First-principles data

At the HSE06 level, a Si vacancy with added 2 H near the interface of SiO2 on the polar faces of 4H-SiC (0.7 Å into the 4H-SiC from interface 1, the Si face, (0001), of 4H-SiC against SiO2) (remark: one site in one model; the defect moves or rebonds away from this site; includes a wider rearrangement of the stack; not checked against measurements) shows a passivation reaction energy (negative if exothermic) exchanging atoms with H2 molecules (Fermi level at mid-gap of 4H-SiC) of -2.27 eV.
At the r²SCAN molecular dynamics level, the recoil ejection of Si from the surface of α-cristobalite SiO2(101) with 4.9 single silanols per nm², then modified (OH replaced by Cl: 1.2 per nm²) (1.63 nm² slab at 0 K, Si launched at 30.48 eV along the outward normal from 2.77 Å below the top atom, 4 bonds to substrate O, single run) shows a kinetic energy of the Si along the normal (at 3.81 fs) of 26.45 eV, a kinetic energy of the Si along the normal (at 7.98 fs) of 21.85 eV, a kinetic energy of the Si along the normal (at 11.64 fs) of 19.76 eV, a kinetic energy of the Si along the normal (at 16.37 fs) of 15.46 eV, a kinetic energy of the Si along the normal (at 21.75 fs) of 11.96 eV and a kinetic energy of the Si along the normal (at 27.96 fs) of 8.51 eV.
According to HSE06//r²SCAN+rVV10, Al2O3 (amorphous, initially bare) after O → S substitution at 14.4 nm⁻² (1.11 nm² slab cell) (remark: a rebuilt layer, which a real surface needn't reach; one patch of a glass that a learned potential made; the slab may be too thin) has a highest occupied level of the slab's upper half (relative to vacuum) of -7.22 eV and a lowest unoccupied level of the slab's upper half (relative to vacuum) of -3.66 eV.
According to r2SCAN, an O atom (bonded to 3 Ga; 2.59 Å from the defect) at interstitial H (charge -1; as a hydroxyl; nearest metals Ga at 2.4 Å, In at 2.5 Å, In at 2.6 Å, Ga at 2.6 Å and Ga at 2.8 Å) in a-In-Ga-O (cation ratio In:Ga = 1:1) (remark: not checked against measurements; a learned potential made the glass; it may ionize in a larger cell; metals trap two of the electrons, and in HSE06 such forms are almost never as stable as charge +1; includes a lasting rearrangement of the glass; without the cell's charged background, about 0.2 eV higher per unit of positive charge; with the core hole its sign may differ) has an initial-state O 1s binding-energy shift (relative to its element's mean in the defect-free film) of 0.34 eV and an initial-state O 1s binding-energy shift (relative to the same atom without the defect) of -0.06 eV.
According to r2SCAN, an added helium atom in amorphous Ta36Si14N50 (in one cell, at the most stable site, with nearby atoms N 2.28, N 2.34, N 2.46, Ta 2.74, Ta 3.01, Ta 3.28, Ta 3.39 Å away) (remark: a learned potential made the glass) has a Bader charge of He of -0.05 e, a rough partial volume of He of 2.8 Å³ and a largest displacement of a host atom (one of N) of 0.13 Å.
According to r²SCAN+rVV10, an MFM capacitor at 0 V (ferroelectric: tetragonal P4mm BaTiO3 (001), both electrodes: Cr (001)) (17 cation planes thick, ending in BaO, bcc Cr strained to fit the film, started as one domain, polarity named as it started) (remark: not checked against measurements; the film split into two opposed domains, so its polarization and field are only means) has an out-of-plane strain in the film's middle (relative to the bulk at the same in-plane lattice) of -0.8 %.
According to B3LYP-D4/C-PCM, the transition state in the aqueous oxidation of the Si-Ge bond of SiH-Ge at a corner of a ten-atom cage cut from silicon and capped with H, as on a (111) face, with Si elsewhere (a cluster model of SiGe) by peracetic acid (3 further explicit waters, etchant at 1 mol/L, one-step oxidation; at this point: Si-O forms, Ge-O forms, Si-Ge breaks, O-O breaks and H transfer) has a Si-Ge distance (bond to the leaving group) of 2.505 Å, a magnitude of the imaginary frequency of 499 cm-1, a Si-O distance (forming bond) of 1.825 Å and an angle between the forming bond and the bond to the leaving group of 73 degrees.
According to RPBE on r²SCAN geometries, Mn_i migration in molybdenum phosphide (space group P-6m2) (remark: not checked against measurements) has a migration barrier (along [001]) of 1.16 eV, a migration barrier (in all three dimensions) of 2.28 eV and a solution energy at the highest saddle (against bulk Mn) of 4.91 eV.
At the PBEsol level, N_i migration in zircon (ZrSiO4) (path: the lowest for long-range travel, charge -3) (remark: a rival form or path lies close; not checked against measurements) shows a migration volume (positive if pressure raises the barrier) of -5.0 Å³, a slope of the migration barrier with tensile biaxial strain in the (001) plane of 129 meV/%, a slope of the migration barrier with tensile strain under uniaxial stress along [100] (minimum over orientations) of 58 meV/% and a slope of the migration barrier with tensile strain under uniaxial stress along [100] (maximum over orientations) of 64 meV/%.
At the PBEsol level, a single Cr adatom on Pd(111) (remark: the same calculation in r2SCAN+rVV10 missed its lab check on metal adatoms) shows an adsorption energy from the free atom (negative if bound) of -3.444 eV.
According to r²SCAN molecular dynamics, the recoil ejection of MoF from the surface of F-doped ML MoS2, 2.9 nm⁻² of F on S sites (Mo at z_top − 1.51 Å (z_top = highest atom), MoF kicked as one unit along the outward normal with its shared ligands, bonded to the surface via 3 Mo-S, 2 Mo-F and 1 F-Mo, A = 1.40 nm², T = 0 K, 11.29 eV recoil, single trajectory, fragment = kicked atoms + ligands that went with them − any that came off) has a force pulling the departing fragment back (at 133.88 fs) of 2.19 eV/Å, a force pulling the departing fragment back (at 164.79 fs) of -3.05 eV/Å, a force pulling the departing fragment back (at 193.4 fs) of 2.79 eV/Å, a force pulling the departing fragment back (at 231.2 fs) of -2.61 eV/Å and a force pulling the departing fragment back (at 267.16 fs) of 1.30 eV/Å.
At the binary-encounter-Bethe (BEB) theory on G0W0 levels//ωB97X-D3(BJ) level, gaseous SiMe(OEt)2 (name: diethoxo(methyl)silicon) (remark: this method missed its lab check) shows a peak total electron-impact ionization cross section of 21.6 Å².
According to HSE06, an O vacancy with added 2 H near the interface of HfO2/SiO2 on Si(001) (interface 1 (upper Si(001) against SiO2) + 0.1 Å into a-SiO2) (remark: one site in one model; the passivant doesn't stay bonded at the defect) has a net spin moment (charge state +1) of 1 μB and a largest Hirshfeld spin of one atom, on Si (charge state +1) of 0.47 μB.
According to HSE06 on r²SCAN geometries, an H atom (neighbours Ga at 1.63 Å (which has 3 O), In at 2.36 Å (5 O); nearest O at 2.60 and 2.65 Å) at an O vacancy holding one H (charge 0; as H on metal; the missing O was bonded to 1 In and 2 Ga; nearest metals Ga at 1.8 Å, Ga at 2.2 Å, In at 2.2 Å, Ga at 2.9 Å and Ga at 3.3 Å) in amorphous In-Ga oxide (In:Ga = 1:5) (remark: not checked against measurements; a learned potential made the glass; it may ionize in a larger cell; this form is never the stable one in HSE06) has an isotropic ¹H hyperfine coupling of 3.5 MHz, a principal ¹H hyperfine value (smallest in size) of 2.3 MHz, a principal ¹H hyperfine value (middle in size) of 2.5 MHz and a principal ¹H hyperfine value (largest in size) of 5.7 MHz.
According to HSE06, Sn-site Zn adjacent to Sn-site Nb in tetragonal rutile tin dioxide (charge 0, spin 1/2, about Cs symmetry, nucleus: Nb with 6 O at 1.84 to 2.10 Å, part of the defect, 4.91 Å from the atom with the most spin) has a net spin on the atom (in its Voronoi cell) of 0.000 electrons.
At the r2SCAN level, an O atom (bonded to 1 In and 2 Zn at 1.94 to 2.07 Å) in non-crystalline In–Ga–Zn oxide with [In]:[Ga]:[Zn] = 2:1:2 (defect-free, melt-quenched sample 5) (remark: such values missed their lab check; a learned potential made the glass) shows a quadrupole coupling C_Q of ¹⁷O of -2.19 MHz and a field-gradient asymmetry η of 0.84.
According to B2GP-PLYP-D3(BJ)//ωB97X-D3(BJ), the gas-phase dissociation AsH(NEt2)2 → AsH(NEt2) + NEt2 (remark: not checked against measurements) has a bond dissociation energy at 0 K of 2.23 eV.
According to r2SCAN, a Zn atom (with a share of the trapped electrons; neighbours O at 1.97, 1.99 and 2.05 Å; nearest metal Ga at 2.34 Å; 2.59 Å from the defect) at interstitial H (charge -1; as a hydroxyl; nearest metals Zn at 2.5 Å, Zn at 2.6 Å, Zn at 3.0 Å, Ga at 3.0 Å and Zn at 3.2 Å) in a-Ga-Zn-O (cation ratio Ga:Zn = 1:1) (remark: such values missed their lab check; a learned potential made the glass; metals trap two of the electrons) has a quadrupole coupling C_Q of ⁶⁷Zn of -27.4 MHz and a field-gradient asymmetry η of 0.40.
According to r²SCAN+rVV10, a 6-atom Rh cluster on TiN(111), with a full layer of NH in the places of the next N (remark: an idealized termination; this method missed its lab check; reactions weren't searched for, so a lower one may exist) has an energy of a form that breaks surface bonds, relative to the lowest intact form of -2.15 eV.
According to r²SCAN+rVV10, monolayer-H-terminated 4H-SiC(000-1), one H per surface C atom, after adsorbing 2.0 H per nm² (0.98 nm² slab cell) (remark: a rebuilt layer, which a real surface needn't reach; on the hexagonally stacked one of this polytype's two terraces; this method missed its lab check on level shifts) has a highest occupied level of the slab's upper half (relative to vacuum) of -4.34 eV and a lowest unoccupied level of the slab's upper half (relative to vacuum) of -1.41 eV.
At the HSE06 ΔSCF on r²SCAN geometries level, Zr-site Y adjacent to Hf-site Ga in ordered Hf0.5Zr0.5O2 (space group Pc) (polar orthorhombic phase, Hf and Zr in alternate (001) planes, charge 0, atom: Ga with 6 O at 1.87 to 2.30 Å, part of the defect) (remark: such values missed their lab check, which had only other elements) shows a core-level Ga 2p binding-energy shift (relative to Ga on Hf's site at charge -1) of 0.31 eV.
At the HSE06 ΔSCF on r²SCAN+rVV10 geometries level, a surface N atom (bonded to N and 2 Si; 3.3 Å below the adsorbate-free surface's top heavy atom) beside adsorbed atomic O on amorphous Si3N4 terminated with 4.3 F and 4.3 NH per nm² (coverage 0.86 × 10¹⁴ cm⁻²) (remark: its lab check passed, but had no case like this; one small patch, and a learned potential made the glass; the surface is metastable, as it has a lower form; a bond of the surface opens) shows a core-level N 1s binding energy (from the vacuum level of the adsorbate-free surface, calibrated to one measured line) of 404.19 eV and a core-level N 1s binding-energy shift (relative to the substrate's own line) of 1.28 eV.
According to TASK on r²SCAN geometries, cubic ZnS (F-43m) with Cl on 1.56% of the S sites (4.0×10²⁰ cm⁻³) (periodic array of neutral dopants, at the undoped r2SCAN lattice, no spin-orbit coupling) (remark: the same calculation in HSE06 missed its lab check) has a computed change in the band gap (undoped host with as many electrons in jellium) of -0.028 eV, a rise of the absorption edge (undoped host with as many electrons in jellium) of 0.679 eV, an optical effective mass (undoped host with as many electrons in jellium) of 0.397 m_e and a unscreened plasma energy (undoped host with as many electrons in jellium) of 1.18 eV.
According to DD-PBE0 on HSE06 geometries, N-site S adjacent to Ga-site Li in wurtzite gallium nitride (space group P63mc) (charge +1, spin 1, about Cs symmetry, nucleus: Ga with 4 N at 1.94 to 1.95 Å, 3.53 Å from the atom with the most spin, mean of 2 alike) (remark: the isotropic part lacks core polarization) has an isotropic ⁶⁹Ga hyperfine coupling a of -5.71 MHz and an axial ⁶⁹Ga hyperfine coupling b (A∥ = a + 2b) of 0.26 MHz.